Crystal	Symmetry	Method	Remark	Result
Ni$_2$Mn$_3$O$_8$	C2/m, monoclinic	r2SCANh	-	largest atomic moment 2.53 μB; magnetisation 0.46 T; lead of parallel spins over the best other order -65 meV per magnetic atom
Ba(O2)2	P-1	PBE0	the magnetic order is undecided	largest atomic moment 0.32 μB; magnetisation 0.26 T; lead of parallel spins over the best other order 1 meV per magnetic atom
Zr$_4$AlN$_2$	P6$_3$/mmc, hexagonal	r²SCAN	the magnetic order is undecided	largest atomic moment 0.11 μB; size of the spin polarisation at Fermi level 2 %; lead of parallel spins over the best other order 3 meV per magnetic atom
TiRhGa	P6$_3$/mmc, hexagonal	r2SCAN+rVV10	-	largest atomic moment 0.32 μB; magnetisation 0.00 T; size of the spin polarisation at Fermi level 0.00 %; lead of parallel spins over the best other order -10.5 meV per magnetic atom
NbFe4Al8	I4/mmm	r²SCAN	-	largest atomic moment 1.90 μB; magnetisation 0.44 T; size of the spin polarisation at Fermi level 5 %; lead of parallel spins over the best other order 20 meV per magnetic atom
MoNi$_8$	I4/mmm, tetragonal	r2SCAN+rVV10	-	largest atomic moment 0.34 μB; magnetisation 0.20 T; size of the spin polarisation at Fermi level 52 %; lead of parallel spins over the best other order 9 meV per magnetic atom
Ba6Bi3O	Cmc21	r2SCAN+rVV10	the magnetic order is undecided	largest atomic moment 0.04 μB; magnetisation 0.02 T; size of the spin polarisation at Fermi level 66 %
Y$_3$CoO$_6$	Cmc2$_1$, orthorhombic	r²SCAN	-	largest atomic moment 2.71 μB; magnetisation 0.35 T; lead of parallel spins over the best other order 1 meV per magnetic atom
θ-Fe$_4$Al$_{13}$	C2/m, monoclinic	r²SCAN	the magnetic order is undecided	largest atomic moment 0.99 μB; magnetisation 0.00 T; size of the spin polarisation at Fermi level 0.00 %; lead of parallel spins over the best other order -2 meV per magnetic atom
Ti4O7	P-1	r²SCAN	-	largest atomic moment 0.37 μB; magnetisation 0.00 T; size of the spin polarisation at Fermi level 0.00 %; lead of parallel spins over the best other order -9 meV per magnetic atom
LiNiBO$_3$	C2/c, monoclinic	r2SCAN+U	-	largest atomic moment 1.68 μB; magnetisation 0.00 T; lead of parallel spins over the best other order -2 meV per magnetic atom
Nd$_2$N	R$\bar{3}$m, rhombohedral	vdW-DF-cx	4f moments left out	largest atomic moment 0.07 μB; magnetisation 0.12 T; size of the spin polarisation at Fermi level 15 %
Ba$_2$CuOsO$_6$	I4/mmm, tetragonal	r²SCAN	-	largest atomic moment 0.78 μB; magnetisation 0.22 T; size of the spin polarisation at Fermi level 71 %; lead of parallel spins over the best other order 5 meV per magnetic atom
Er$_5$Co$_2$Te$_2$	Cmcm, orthorhombic	r2SCAN+rVV10	4f moments left out; the magnetic order is undecided	largest atomic moment 1.00 μB; magnetisation 0.00 T; size of the spin polarisation at Fermi level 6 %; lead of parallel spins over the best other order 4 meV per magnetic atom
Zn$_3$Cr$_3$O$_8$	R$\bar{3}$m, rhombohedral	r2SCAN+U	-	largest atomic moment 2.28 μB; magnetisation 0.64 T; size of the spin polarisation at Fermi level 100 %; lead of parallel spins over the best other order 17 meV per magnetic atom
Ba$_4$GaO	Cmcm, orthorhombic	r²SCAN	the magnetic order is undecided	largest atomic moment 0.09 μB; magnetisation 0.01 T; size of the spin polarisation at Fermi level 64 %